Calculated properties

HSE06 on r2SCAN geometries gives a Ga atom (bonded to 4 O; 3.30 Å from the defect) at an O vacancy holding one H (charge -1; as H on metal; the missing O was bonded to 1 Ga and 2 Zn; nearest metals Zn at 1.6 Å, Zn at 1.7 Å, Zn at 2.1 Å, Zn at 2.2 Å and Zn at 3.3 Å) in amorphous multicomponent oxide with In, Ga and Zn cations in a mole ratio of 1:1:4 (remark: such values missed their lab check; a learned potential made the glass; it may ionize in a larger cell; metals trap two of the electrons, and in HSE06 such forms are almost never as stable as charge +1; includes a lasting rearrangement of the glass) a ⁷¹Ga quadrupole coupling constant (C_Q) of -7.8 MHz.
RPBE//r2SCAN+rVV10 gives the reaction Si-H* + AlCl3 → Si-AlCl2* + HCl (ligand exchange on a hydrogen-ended surface) on H-covered Si(100)-(2×1) at 1 ML (one H per dimer atom) (1.18 nm² slab cell) (remark: not checked against measurements) an energy barrier measured from the adsorbed state of 1.44 eV, an apparent activation energy (TS relative to the separated reactants) of 1.50 eV, an activation energy of the reverse reaction starting from the adsorbed products of 0.41 eV and an overall energy barrier including desorption (largest rise from any state to a later one) of 1.50 eV.
rev-vdW-DF2 predicts that the reaction Ti(C6H6)* → Ti(cyclo[CCHCHCHCHCH])* + H* on N/Ti-terminated TiN(100) (remark: this method missed its lab check) has an E_TS − E_IS, with the adsorbed reactant as initial state of 1.53 eV.
PBEsol on r2SCAN geometries gives one impact of a neutral 25 eV He atom on clean (100) surface of tungsten (incident along the normal, on a line that passes 1.87 Å from W at the top and 0.60 Å from W 1.5 Å below the top, slab at 0 K, at the moment of the greatest force on the projectile) (remark: not checked against measurements; one trajectory, not a mean) a relative potential energy (reference: substrate at rest, projectile far from the surface) of 17.01 eV.
r2SCAN+rVV10 gives the CF3COOH adsorption complex on OH-covered amorphous SiO2, with 4.1 OH groups/nm² (molecular adsorption, coverage 0.69 nm⁻²) (remark: one small patch, and a learned potential made the glass; the surface is metastable, as it has a lower form) a shortest H···acceptor distance in an O-H···O hydrogen bond from the adsorbate of 1.70 angstrom, a maximum adsorption-induced C–O bond length change of -0.026 angstrom, a maximum adsorption-induced O–H bond length change of 0.026 angstrom and a maximum adsorption-induced C–F bond length change of -0.013 angstrom.
transition-state theory on r2SCAN+rVV10 gives the reaction O-H* + HfCl4 → O-HfCl3* + HCl at a full inhibitor layer of butanethiol (bound by BuSH + OH* → C4H9S* + H2O; 3.1 per nm²), less one molecule per cell, on amorphous Ta2O5 surface with an OH density of 4.7 nm⁻² (1.27 nm² supercell, gas pressure 10 Pa) (remark: not checked against measurements; an unconfirmed saddle; one patch of a glass that a learned potential made; the separated products may be too high; the slab has a lower form; with estimated vibrations) a log10(r_net / s⁻¹) per site at 150 °C, competing reactions neglected of 2.9, a log10(r_net / s⁻¹) per site at 250 °C, competing reactions neglected of 4.1 and a log10(r_net / s⁻¹) per site at 350 °C, competing reactions neglected of 4.1.
r2SCAN+rVV10 predicts that polar orthorhombic (Pca21) ZrO2 with Sc on 3.12% of the cation sites and Ta on 3.12% of the cation sites (stress-free, one quasi-random Zr30ScTaO64 cell) has a mean q_B(Sc) of 2.14 e, a mean q_B(Zr) of 2.69 e, a mean q_B(Ta) of 3.04 e and a mean q_B(O) of -1.34 e.
PBEsol predicts that fluorine at an interstitial site (F(i)) in wurtzite gallium nitride (q = -1) has a F–Ga distance (4th to 6th nearest Ga atoms) of 2.55 angstrom and a radial spring constant between fluorine and the 4th to 6th closest gallium atoms of -0.2 eV/Å².
RPBE gives hydrogen interstitial solute in the (103)[010] symmetric tilt grain boundary of WSi2 with the C11b structure (1 solute atom per 1.00 nm²) (remark: not checked against measurements) a segregation energy for the energetically preferred site, interstitial solute in bulk WSi2 as reference (negative = stable segregation) of -0.19 eV.
r²SCAN predicts that an O atom (bonded to 3 Ga; 2.42 Å from the defect) (the lower in coupling of 2 such) at an O vacancy holding one H (charge -1; as H on metal; the missing O was bonded to 3 Ga; nearest metals Ga at 1.3 Å, Ga at 1.8 Å, Ga at 2.5 Å, Ga at 3.0 Å and Ga at 3.1 Å) in non-crystalline Ga2O3 (remark: such values missed their lab check; a learned potential made the glass; metals trap two of the electrons, and in HSE06 such forms are almost never as stable as charge +1) has an electric quadrupole coupling constant C_Q of the O-17 nucleus of 3.82 MHz and an EFG asymmetry parameter η of 0.61.
r2SCAN+rVV10//rev-vdW-DF2 gives the reaction Ir(C2H4)2(Cp)* → Ir(cyclo[CCHCHCHCH])(C2H4)2* + H* on Ir(211) precovered with 5.5 H per nm² (simulation cell of 1.82 nm² in the surface plane) (remark: the same calculation in rev-vdW-DF2 missed its lab check on clean surfaces' barriers) an E_TS − E_IS, with the adsorbed reactant as initial state of 0.91 eV and a transition-state energy referenced to the vapor-phase reactant of -2.39 eV.
harmonic transition-state theory on RPBE//rev-vdW-DF2 gives the elementary step CHCHCH* → C2H2* + CH* on IrAl(110) with mixed Al/Ir termination (remark: a much lower path may exist) a log10 of the rate constant of the forward reaction in s⁻¹ at 200 °C of -2.6, a log10 of the rate constant of the forward reaction in s⁻¹ at 300 °C of 0.1, a log10 of the rate constant of the forward reaction in s⁻¹ at 400 °C of 2.0 and a base-10 logarithm of the per-site reverse rate constant in s⁻¹ at 300 °C and unit coverages of 2.2.
B2GP-PLYP-D3(BJ)//ωB97X-D3(BJ) gives the gas-phase dissociative electron attachment e⁻ + InMe2(NCO) → InMe2 + NCO⁻ (remark: not checked against measurements) a thermochemical reaction threshold ΔE(0 K) of 0.71 eV.
optB88-vdW//rev-vdW-DF2 gives SiO/RuSi(110) (CsCl-type, Ru/Si-terminated) (remark: the same calculation in rev-vdW-DF2 missed its lab check on binding energies; a pose that displaces a surface atom is lower) a harmonic ΔG_ads at 200 °C, 10 Pa of -0.72 eV, a harmonic ΔG_ads at 300 °C, 10 Pa of -0.49 eV and a harmonic ΔG_ads at 400 °C, 10 Pa of -0.27 eV.
CCSD(T)//ωB97X-D3(BJ) gives the gas-phase dissociative electron attachment e⁻ + PbOF2 → PbF2 + O⁻ (remark: not checked against measurements) a thermochemical reaction threshold ΔE(0 K) of -0.81 eV.
HSE06 on r2SCAN geometries predicts that an O atom (bonded to 2 In and 2 Zn at 2.03 to 2.25 Å) in amorphous multicomponent oxide with In, Ga and Zn cations in a mole ratio of 2:1:2 (quenched structure 4, no defects) (remark: such values missed their lab check; a learned potential made the glass; the sign means little, as η is near 1) has an electric quadrupole coupling constant C_Q of the O-17 nucleus of 3.54 MHz.
PBE0-D3(BJ) predicts that the gas-phase reaction GaMe2(NHEt) → GaHMe2 + HN=CHMe (remark: not checked against measurements; the saddle lies below the separated products) has a one-step enthalpy of the transition state relative to the reactants at 298 K of 142.9 kJ/mol and a single-step entropy of the transition state relative to the reactants at 298 K and 1 bar of -17 J/(mol K).
PBEsol predicts that KTaO3 (perovskite) (stress-free, space group Pm-3m, pseudocubic axes a ≤ b ≤ c) has an a-axis length of 3.987 angstrom, a b lattice parameter of 3.987 angstrom, a unit-cell edge length c of 3.987 angstrom and a cell volume per formula unit of 63.36 Å3.
one-shot HSE06 on r2SCAN+rVV10 orbitals and geometries predicts that an unsupported 6-cation-layer slab model of the rutile (P42/mnm) TiO2 (101) surface (double-sided adsorption, 2 NH3 per side per (2×1) cell of 50 Å²) (remark: not checked against measurements; sensitive to the arrangement of H; one-shot gaps come out too wide in this compound; the k-mesh can miss a band edge) has a bulk-referenced electron affinity (average of the two surfaces) of 1.51 eV.
ωB97X-D3(BJ) predicts that gaseous PtCl(CO) (name: carbonylchloroplatinum) has a platinum–chlorine distance of 2.251 angstrom, a platinum–carbon distance of 1.874 angstrom and an angle C-Pt-Cl of 180 degrees.
r²SCAN gives substitutional Cl on the O site in amorphous In-Zn-O (In:Zn = 1:1) (site: O, original bonds: In 2.10/2.14/2.17/2.18 Å, Fermi level: CBM, reference states: ½Cl2 and ½O2) (remark: a learned potential made the glass; not checked against measurements; one site in one model) a formation energy at charge +1 of 1.43 eV.
LC-ωPBE-D3(BJ)/SMD//B3LYP-D4 gives aqueous-phase Si–C bond cleavage by H2O in a SiF3-CH3 cluster model of low-k organosilicate glass (associative route in pure H₂O, 4 explicit waters in addition to the reactants) (remark: this method missed its lab check; the change with temperature is unreliable) a log10 of the per-bond transition state theory rate in s⁻¹ at 80 °C in pure H2O of -11.0 and a log10 of the per-bond transition state theory rate in s⁻¹ at 160 °C in pure H2O of -8.4.
r²SCAN predicts that silver diffusing interstitially in monoclinic hafnium oxide (P2_1/c, monoclinic) (path: the lowest for long-range travel within one plane, charge +2) (remark: a rival form or path lies close; the supercell may bias an open shell's anisotropy; not checked against measurements) has a slope of migration energy vs. tensile biaxial strain in the (001) plane of -180 meV/% and a strain derivative of the migration barrier for uniaxial stress along [100] (tensile strain positive) of -16 meV/%.
r2SCAN+rVV10//rev-vdW-DF2 gives the CH3C(C)O/Ru(10-15) adsorption system (remark: the same calculation in rev-vdW-DF2 missed its lab check) a ΔE_f (vs. CH4(g), H2O(g), H2(g)) of 1.84 eV.
ωB97M(2)//PBE0-D3(BJ) gives the gas-phase reaction [BMe2Cl]2 → 2 BMe2Cl (remark: not checked against measurements; the dimer is a loose pair) an enthalpy of dissociation at 298 K of 10.9 kJ/mol.
harmonic transition-state theory on rev-vdW-DF2 predicts that the reaction CHNH* → CH* + NH* on Si/Ti-terminated C54-TiSi2(131) (axes a < b < c) (remark: this method missed its lab check on barriers) has a log10 of the rate constant of the forward reaction in s⁻¹ at 200 °C of 2.1, a log10 of the rate constant of the forward reaction in s⁻¹ at 300 °C of 4.1, a log10 of the rate constant of the forward reaction in s⁻¹ at 400 °C of 5.6 and a base-10 logarithm of the per-site reverse rate constant in s⁻¹ at 300 °C and unit coverages of -5.6.
r2SCAN+rVV10 gives wurtzite AlN with Gd on 33.3% of the cation sites ((0001) film at +1% biaxial strain, one quasi-random Al32Gd16N48 cell) a mass density of 5.455 g/cm^3, an effective polar optical phonon frequency in the plane normal to c of 516 cm-1 and an effective polar phonon frequency (∥ c) of 427 cm-1.
ωB97M-V/SMD//B3LYP-D4 gives the second transition state in the aqueous cleavage of the Si-O bond of Si(NHSiH3)(OSiH3)(OH)-OSiH3 (a cluster model of silicon oxynitride) by acid hydrolysis with H3O⁺ (3 further explicit waters, etchant at 1 mol/L, associative path; at this point: H transfer) a WBI(Si–O_leaving) of 0.70, an IAO charge on the central Si atom of 1.86 e and a net atomic charge of the leaving O from IAO population analysis of -1.01 e.
r2SCAN-D4/SMD//B3LYP-D4 predicts that the aqueous cleavage of the Si-H bond of Si(OSiH3)(SiH3)(OH)-H (a cluster model of silicon with oxygen) by water (associative route in pure H₂O, 3 explicit waters in addition to the reactants) (remark: this method missed its lab check) has a Gibbs energy of activation at 25 °C taken as the largest increase from the reactants or any preceding minimum of 71.5 kJ/mol and a log10 of the per-bond transition state theory rate in s⁻¹ at 25 °C in pure H2O of 0.3.
LAK + Boltzmann transport with a constant relaxation time predicts that Au3Rb2Tl (Pmma, orthorhombic) (relaxed using the r2SCAN functional, a the shortest axis and c the longest) (remark: the same calculation in r2SCAN missed its lab check on Hall coefficients for a constant mean free path; the mean Hall coefficient's sign depends on the scattering that is assumed; so anisotropic that a polycrystal's value can lie far from the mean) has a low-field Hall coefficient R_0 for H ∥ a at T = 295 K of -156 ×10⁻¹⁰ m³/C, an initial slope dρ_H/dB of the ordinary Hall resistivity for B ∥ b at 295 K (negative if electron-like) of 109 ×10⁻¹⁰ m³/C, an ordinary weak-field Hall coefficient at 295 K with the field along the c axis (negative for electron-like carriers) of 74.3 ×10⁻¹⁰ m³/C and an ordinary ⟨R_H⟩ (295 K, B → 0, orientation average) of 9.22 ×10⁻¹⁰ m³/C.
rev-vdW-DF2 gives an ordered monolayer of the thiol C2H6S (R-SH → RS* + ½ H2, R = ethyl) on bare Ni(111) (4.81 molecules per nm², 1 per cell) a ⟨N_bonds⟩ (molecule–surface) of 3 per molecule and a mean bond length between adsorbate S and surface Ni of 2.19 angstrom.
ωB97M-V with measured sublimation enthalpies and rev-vdW-DF2's formation energy of the solid predicts that the reaction Co(EtCp)2(g) + 2 SiH2Cl2(g) → CoSi2(s) + 2 cyclo[C(CHCH3)CHCHCHCH](g) + H2(g) + 4 HCl(g) (remark: this method missed its lab check) has a heat of reaction at 298 K (ΔH) of 3.10 eV.